At the r2SCAN level, a neutral La vacancy (VLa) (next to 8 La and 4 Y) in La6YAl intermetallic (P4/mmm, #123) (32-atom cell) shows a mean outward shift of the defect site's first shell of neighbours of -0.053 Å and a largest shift of a host atom of 0.172 Å.
According to r2SCAN, a (001)-oriented surface of Hf6Fe5Ni intermetallic (Immm, #71) (19.8 Å film) has a surface energy of 2.45 J/m2.
According to r2SCAN+rVV10, a neutral Mo vacancy (VMo) in Zr2MoCu intermetallic (Fm-3m, #225) (32-atom cell) has a density of states within about 0.4 eV of the Fermi level of 0.738 states/eV per atom.
At the PBEsol level, Na2CdSiSe4 (I-42m, #121) shows a calculated widest gap near the Fermi level of 1.804 eV and a calculated gap between filled and empty levels of 1.804 eV.
According to PBEsol, a Sb substitutional on Zn (SbZn) (site 1 of 4) in Cd2Zn4SeTe5 (P1, #1) (1 in 8) has a calculated widest gap near the Fermi level of 0.424 eV and a calculated gap between filled and empty levels of 0.000 eV.
According to r2SCAN+SOC, a (101)-oriented surface of TaV4Mo5 intermetallic (P4/mmm, #123) (9.0 Å film) has a density of states within about 0.2 eV of the Fermi level of 0.860 states/eV per atom.
According to PET-OMAD-S (machine-learned potential), a (100)-oriented surface of Pd2Ge3 (palladium germanide) (Pnma, #62) (8.4 Å film) has a surface energy of 1.46 J/m2.
At the PBEsol level, Ga substituting for As in Y4AsTe3 (Cmmm) (1 in 4) shows a density of states within about 0.4 eV of the Fermi level of 0.418 states/eV per atom.